Calculated properties

crystal; space group; theory; result
Ca₂SbF; P4/mmm; SevenNet-0 (machine-learned potential); "C44 16.66 GPa; Poisson's ratio from the Hill-averaged bulk and shear moduli 0.301; polycrystalline P-wave velocity 4.394 km s⁻¹; isotropic aggregate VS 2.344 km s⁻¹; elastic-constant Debye temperature TD 265.0 K"
CrTi4NbN6; P-3m1; PET-OMat-S (machine-learned potential); "C44 157.7 GPa; Poisson's ratio from the Hill-averaged bulk and shear moduli 0.275; polycrystalline P-wave velocity 8.505 km s⁻¹; isotropic aggregate VS 4.740 km s⁻¹; elastic-constant Debye temperature TD 736.8 K"
InGa₂Sb₃; P3m1; PET-OMat-S (machine-learned potential); "C44 19.13 GPa; Poisson's ratio from the Hill-averaged bulk and shear moduli 0.264; Vickers hardness predicted by an empirical model 3.388 GPa; polycrystalline P-wave velocity 3.626 km s⁻¹; isotropic aggregate VS 2.054 km s⁻¹; elastic-constant Debye temperature TD 213.7 K"
RuNi₂Si₆; P3̄m1; SevenNet-0 (machine-learned potential); C44 13.29 GPa